Calculated properties

We ran DFT-PBEsol on a Zr4BTe4(010) slab [#12] (3.7 Å thin film) and found that its theoretical band gap Eg is 0.00 eV.
When a VPd2(100) slab [#71] (6.7 Å thin film) is calculated with HLE17, the theoretical band gap Eg is 0.00 eV.
When Pd3PtZn2 [#123] is calculated with DFT (LDA), the theoretical band gap Eg is 0.00 eV.
When ordered Ba2Zn0.25Hg0.75As0.5P1.5 [#1] is calculated with DFT-HSE06, the theoretical band gap Eg is 0.98 eV.
We ran BEEF-vdW on a CoPtGe4(11-20) slab [#166] (8.1 Å thin film) and found that its theoretical band gap Eg is 0.00 eV.
When SrMgPd2 [#166] is calculated with vdW-DF-C09, the theoretical band gap Eg is 0.00 eV.
We ran HISS+SOC on the (11-20) surface of MgCd2S2Te [P3m1] (4.2 Å film) and found that its theoretical band gap Eg is 3.60 eV.
We ran DFT-HSE06 on a Hf2PtGa2(001) slab [#12] (8.6 Å thin film) and found that its theoretical band gap Eg is 0.00 eV.
We ran DFT (LDA) on CsBr2F [#123] and found that its theoretical band gap Eg is 1.47 eV.
When an ordered MgIn0.8Al0.2(110) slab [#123] (4.5 Å thin film) is calculated with DFT-HSE06, the theoretical band gap Eg is 0.00 eV.
We ran DFT-HSE06 on a Mg6Ir2Ag(11-20) slab [#164] (6.8 Å thin film) and found that its theoretical band gap Eg is 0.00 eV.
When the (11-20) surface of Hf2ZnC [R-3m] (9.7 Å film) is calculated with r2SCAN+D3(BJ), the theoretical band gap Eg is 0.00 eV.
We ran rVV10 on SiC [#160] and found that its theoretical band gap Eg is 1.56 eV. In experiments on SiC (phase not stated), the band gap is 2.3 eV (298 K, one of two polymorphs).
When a Ni2CuIn(100) slab [#119] (7.5 Å thin film) is calculated with DFT-HSE06, the theoretical band gap Eg is 0.00 eV.
When a Sr2Ag2In(010) slab [#15] (6.1 Å thin film) is calculated with HSE12s, the theoretical band gap Eg is 0.00 eV.
When Na2CdSiSe2S2 [#5] is calculated with DFT (LDA), the theoretical band gap Eg is 2.03 eV.